crystal & system & method & remark & first transition-state free energy referenced to the reactants at infinite separation (silicon–fluorine bond formation, 25 °C) [kJ/mol] \\
\hline
aqueous cleavage of the Si-O bond of Si(OSiH3)2(SiH3)-OSiH3 (a cluster model of silicon's native oxide) by F⁻ & 3 extra explicit H2O, [etchant] = 1 M, associative pathway & ωB97M-V/SMD//B3LYP-D4 & this method missed its lab check; in ωB97M-V/SMD it lies below a neighboring minimum, so is no barrier from that side & 35.5 \\